formula & symmetry & theory & result \\
\hline
CdHfF$_{6}$ & Fm$\bar{3}$m & HSE06 & computed min. direct gap 8.34 eV; volumetric mass density 4.42 g cm⁻³ \\
CuAl$_{4}$Sb$_{3}$Te$_{2}$ & I$\bar{4}$m2 & r2SCAN & heat of formation -0.3 eV atom⁻¹ \\
Li$_{2}$BaBr$_{4}$ & I$\bar{4}$2m & r²SCAN+rVV10 & magnetic moment per atom 0.0 μB per atom \\
Zr$_{2}$AuIn & I4/mmm & linear response in PBEsol & λ$_{e}$-ph 0.58 \\
AgCrS2 & R3m & r²SCAN+rVV10 & electron effective mass for density of states calculations 2.60 m_0; electron effective mass in the lightest direction 0.66 m_0; largest principal value of the conduction-band effective mass tensor 0.87 m_0; energy of the next band above the CBM at the same k-point, relative to the CBM 0.60 eV; hole DOS mass 2.79 m_0; smallest principal effective mass of holes 1.44 m_0 \\
Mn$_{2}$Fe$_{3}$B$_{4}$ & Immm & PBEsol, at 300 K with vibrations & finite-temperature volume V at 300 K (DFT-PBEsol, vibrations included) 8.52 A^3/atom \\
Bi2MoO6 & Aea2 & r²SCAN, static, by perturbation theory & d$_{powder}$(ω = 0) 7.81 pm/V; static SHG coefficient d for parallel polarizations in the optimal direction 9.66 pm/V \\
PaGeSb & P4/nmm & r2SCAN & rms Fermi velocity 4.82 10⁵ m/s; maximum-to-minimum plasma frequency ratio 1.67 \\
KPd$_{2}$Te$_{3}$ & R$\bar{3}$m & r²SCAN+rVV10 & magnetic moment per atom 0.0 μB per atom \\
TiReTc & P-3m1 & PBEsol & volumetric mass density 12.70 g cm⁻³; Fermi-level density of states 0.31 per eV per atom \\
Li$_{7}$Pd$_{4}$Ga$_{5}$ & P$\bar{4}$3m & r2SCAN & cell volume per atom 14 A^3/atom \\
K$_{2}$S$_{3}$ & Cmc2$_{1}$ & r²SCAN+rVV10 & maximum thickness-mode coupling k_t² for longitudinal bulk acoustic waves 0.6 %; maximum longitudinal piezoelectric strain coefficient 3.7 pC/N; maximum longitudinal piezoelectric stress coefficient 0.12 C m⁻²; highest longitudinal piezoelectric g constant 61.5 mV m/N; hydrostatic piezoelectric coefficient d$_{h}$ 2.5 pC/N; max. piezoelectric shear coefficient d$_{shear}$ 11.1 pC/N \\